Simulation summary

Compound	Space group	Method	Remark	Magnetic moment per atom [Bohr magnetons per atom]
BN	F-43m	r2SCAN+D4	-	0.00
CsCuNpSe2S	Cmcm, #63	r²SCAN	the magnetic order is undecided	0.50
Ru2IrPt2Au2	I4/mmm, #139	r²SCAN	-	0.00
Pd4InAl	P21/m, #11	r2SCAN+rVV10	-	0.00